Calculations on a gold dopant on a magnesium site (AuMg) (site 2 of 2) in magnesium monosulfide (MgS) (Pmmn) (1 in 24) with TASK yield a net μ_spin per cell of 1 Bohr magnetons and a largest single-site spin moment (m_max) of 0.328 Bohr magnetons.
Calculations on a neutral cadmium-site vacancy (VCd) in Ba₂CdTe₃ (Pnma) (48-atom cell) with r2SCAN+D3(BJ)-ATM yield a net μ_spin per cell of 2 Bohr magnetons and a largest single-site spin moment (m_max) of 0.616 Bohr magnetons.